Calculated properties

[HSE06 on r²SCAN geometries] amorphous In-Ga-Zn oxide (In:Ga:Zn = 5:1:6), In atom (bonded to 5 O; 3.45 Å from the defect) at interstitial H (charge -1; as a hydroxyl; nearest metals Zn at 2.5 Å, Zn at 2.6 Å, Ga at 2.7 Å, In at 2.7 Å and In at 2.8 Å) (remark: such values missed their lab check, which had only other elements; a learned potential made the glass; it may ionize in a larger cell; metals trap two of the electrons, and in HSE06 such forms are almost never as stable as charge +1; includes a lasting rearrangement of the glass): quadrupole coupling C_Q of ¹¹⁵In = 122 MHz